First-principles data

compound & symmetry & system & functional & remark & result \\
\hline
Ru(CH₃C(CH)C(CH₂)CH₃)(CO)₃ adsorbed on the Ru(101̄1) surface & - & - & rev-vdW-DF2 & this method missed its lab check; some starts fell apart, so it may be short-lived & formation energy ΔE_f with respect to solid ruthenium and gaseous CH₄, H₂O and H₂ 6.91 eV \\
an O vacancy in amorphous Ga-Zn oxide (Ga:Zn = 5:1) & - & 174-atom sample no. 3 & DFT (r2SCAN) & a learned potential made the glass; not checked against measurements; corrected for the glass's own relaxation & migration energy for long-range transport measured from the global-minimum site, charge state +2 1.52 eV \\
adsorbed F atom on the Si-terminated tetragonal MoSi₂(112) surface precovered with 16.9 Si atoms/nm² & - & slab cell with a surface area of 1.24 nm² & rev-vdW-DF2 & the surface itself rearranges; the layer rearranges into a lower form than its reference; the layer has a lower arrangement that the search missed & shortest F–Si bond length between adsorbate and surface 1.63 angstrom \\
isolated neutral O–Te atom pair & - & lowest potential curve found, separated-atom asymptote set to zero & scalar-relativistic LDA & not checked against measurements & potential energy of interaction with the atoms 0.2 Å apart 7686.1 eV; potential energy of interaction with the atoms 0.25 Å apart 4735.6 eV; potential energy of interaction with the atoms 0.3 Å apart 3112.0 eV; potential energy of interaction with the atoms 0.35 Å apart 2164.3 eV; potential energy of interaction with the atoms 0.4 Å apart 1561.2 eV; potential energy of interaction with the atoms 0.45 Å apart 1140.7 eV \\
α-quartz SiO2 & P3221 & As on Si's site next to Zr on Si's site, charge +1 & DFT (r2SCAN) & - & Bader charge on a single O atom at 0.7 Å from the defect centre -1.18 e; Bader charge on a single O atom at 2.3 Å from the defect centre -1.33 e; Bader charge on a single O atom at 2.6 Å from the defect centre -1.43 e; Bader charge on a single O atom at 2.8 Å from the defect centre -1.33 e; Bader charge on a single O atom at 2.9 Å from the defect centre -1.43 e; Bader charge of one O atom 3.0 Å from the defect center (lower value of the 2 types at that distance) -1.62 e \\
isolated neutral Br–Ta atom pair & - & energies in the center-of-mass system, collision at zero impact parameter, lowest state found & scalar-relativistic r²SCAN & not checked against measurements & internuclear separation at closest approach for E = 300 eV 0.915 angstrom; internuclear separation at closest approach for E = 1000 eV 0.677 angstrom; internuclear separation at closest approach for E = 3000 eV 0.501 angstrom \\
diamond cubic Si & - & Sb_{Si}–Zn_{Si} center, charge 0, spin 1/2, about Cs symmetry, nucleus: Si with 3 Si at 2.33 to 2.36 Å and 1 Zn at 2.40 Å, with the most spin, mean of 2 alike & hybrid DFT (HSE06) & probably depends on the cell's size; the isotropic part lacks core polarization & ²⁹Si HFC A_xx (principal value of smallest magnitude) -35.5 MHz; intermediate-magnitude principal value of the ²⁹Si hyperfine tensor -36.6 MHz; ²⁹Si A-tensor eigenvalue of greatest magnitude -105 MHz \\
(010) 180° DW in polar Pca21-phase ZrO₂ & - & with the tetragonal pattern reversed and the polar layers shifted by half a cell, at +2% biaxial strain across the polar axis & DFT-PBEsol & not checked against measurements & domain wall energy per unit area 244.3 mJ/m²; polarisation jump ΔP across the wall, oxygen not leaving its cation tetrahedron 93.1 μC/cm² \\
Sr₂Pd₃P₃ & Immm, No. 71 & r2SCAN-relaxed structure, a < b < c & DFT (r2SCAN) & - & Sharvin conductance per unit area through the (001) plane 0.153 ×10¹⁵ S/m²; Sharvin conductance per unit area through the (100) plane 0.306 ×10¹⁵ S/m²; Sharvin conductance per unit area through the (010) plane 0.289 ×10¹⁵ S/m²; Sharvin conductance per unit area through the (110) plane 0.327 ×10¹⁵ S/m²; Sharvin conductance per unit area through the (101) plane 0.306 ×10¹⁵ S/m²; Sharvin conductance per unit area through the (011) plane 0.288 ×10¹⁵ S/m² \\
aqueous oxidation of the Si-H bond of Si(SiH3)(CH3)(OH)-H (a cluster model of silicon with carbon) by peracetic acid & - & stepwise oxidative pathway, 1 M etchant, 3 added explicit waters & LC-ωPBE-D3(BJ)/SMD//B3LYP-D4 & this method missed its lab check & ΔG_RC relative to isolated reactants (T = 25 °C) 18.4 kJ mol⁻¹; Gibbs energy of activation Δ‡G for TS1 measured from the isolated reactants (formation of the Si-O bond, 25 °C) 102.2 kJ mol⁻¹; Gibbs free energy change for forming the intermediate adduct from the separated reactants at 25 °C 83.5 kJ mol⁻¹; ΔG‡ of TS2 measured from the separated reactants at 25 °C (H–O formation with Si–H and O–O scission) 138.9 kJ mol⁻¹; ΔG(separated reactants → product complex) at 25 °C -438.7 kJ mol⁻¹ \\
a-Al₂O₃ slab with 7.2 surface OH per nm² & - & inhibitor layer of butylsilane (bound by SiH3(nBu) + H* → SiC4H11* + H2), supercell area 1.11 nm², surface density 0.9 molecules per nm² & r²SCAN+rVV10 & one patch of a glass that a learned potential made; sensitive to the site; the slab has a lower form & mean surface-adsorbate Si-O bond length 1.61 angstrom; mean Bader charge summed over the atoms of a molecule's largest adsorbed fragment 0.83 e; change in surface dipole moment per simulation cell from the uninhibited surface (positive when its positive end faces outward) 0.06 e Å \\
the reaction Ir(acac)* + H* → Ir* + Hacac* on Ir(211) & - & Hacac: acetylacetone (enol), acac: acetylacetonate & harmonic transition-state theory on rev-vdW-DF2 & this method missed its lab check on barriers; a much lower path may exist; DFT didn't follow the whole path & log₁₀(k_1/s⁻¹), forward step, per site with θ = 1 for each adsorbed reactant, T = 200 °C 0.5; log₁₀(k_1/s⁻¹), forward step, per site with θ = 1 for each adsorbed reactant, T = 300 °C 2.7; log₁₀(k_1/s⁻¹), forward step, per site with θ = 1 for each adsorbed reactant, T = 400 °C 4.3; log10 of the reverse reaction rate per site in s⁻¹ at unit coverages and 300 °C 7.8 \\
rutile TiO₂ & - & point defect Al_{Ti}, defect charge 0, electron spin 1/2, point symmetry ~C1 & PBEsol on HSE06 geometries & - & total net spin on aluminum atoms 0.00 electrons; total net spin on oxygen atoms 1.09 electrons; total net spin on titanium atoms -0.09 electrons \\
NH₂(ads) → NH(ads) + H(ads) on Rh(111) with a preadsorbed NH density of 7.9 nm⁻² & - & slab cell with a surface area of 1.01 nm² & harmonic transition-state theory on RPBE//rev-vdW-DF2 & the layer rearranges into a higher form than its reference, and a lower one may exist; the barrier may be too high, as the path starts above the reactants' lowest state & log10 k_f(200 °C) in s⁻¹ -2.2; log10 k_f(300 °C) in s⁻¹ 0.5; log10 k_f(400 °C) in s⁻¹ 2.4 \\
5-cation-layer free-standing R3 HfO₂(111) slab & - & indexed on a 5.1 × 5.1 × 5.1 Å cell, at -1.5% biaxial strain, bare, faces named by its polarization as cut & r²SCAN on r²SCAN+rVV10 geometries & not checked against measurements; the film left that phase as it relaxed, and what it became depends on the search & surface excess energy per unit area, averaged over both sides and referenced to the equally strained crystal 0.932 J/m²; total energy minus that of the strain-free bulk P21/c structure 477.4 meV per cation; E_vac at the face with positive polarisation charge referenced to E_vac at the face with negative polarisation charge 0.00 eV \\
diffusion of the Al self-interstitial along the coincidence interface of NiAl(110) with Si-terminated 3C-SiC(111) & - & domain-matched at 10:14 surface unit cells, 10.9° twist, SiC carrying strains of 1.4% and -0.6% & RPBE & the same calculation in r2SCAN missed its lab check; an idealized interface; the defect's lowest form includes an antisite, and might come apart & segregation energy referenced to the identical defect in bulk NiAl (negative values favor segregation) -3.44 eV \\